According to r2SCAN meta-GGA, SnSb$_{2}$O$_{6}$ (No. 15) has a density of 6.613 g/cm³, a mean distance to the nearest neighbour of 1.974 Å, a lattice constant a of 17.19 Å, a lattice constant b of 4.852 Å, a lattice constant c of 5.517 Å and a β of the conventional cell of 90.79 °.
At the r2SCAN meta-GGA level, Nb$_{2}$SiSb$_{3}$ (No. 115) shows a density of 7.878 g/cm³, a mean distance to the nearest neighbour of 2.827 Å, a lattice constant a of 3.857 Å, a lattice constant c of 8.207 Å and a mean distance from the Nb site to its 9 nearest neighbours of 2.892 Å.
At the PBEsol+D3 level, Sr$_{2}$CaO$_{3}$ (No. 164) (+0.5% biaxial strain parallel to (0001)) shows a calculated smallest direct gap of 3.475 eV.
At the PET-OMat-S (machine-learned potential) level, Y$_{3}$PSe$_{2}$ (No. 164) shows a bulk modulus of 75 GPa.
According to SG4, IrPtSn4 (P4/mmm) has a volume of 21.6 Å³/atom.
According to MACE-MPA-0 (machine-learned potential), Ga$_{4}$NP$_{2}$Sb (No. 156) has a shear modulus (Hill average) of 22.29 GPa, a Young's modulus (Hill average) of 59.52 GPa, an elastic constant C11 of 75.59 GPa, an elastic constant C12 of 42.49 GPa, an elastic constant C13 of 48.11 GPa and an elastic constant C33 of 133.9 GPa.
According to DFT (PBEsol), Ga4AlSb4As (I-4m2) has a bulk modulus of 54 GPa.
According to r2SCAN meta-GGA, LiCdAs (No. 186) has a formation energy of -0.54 eV/atom.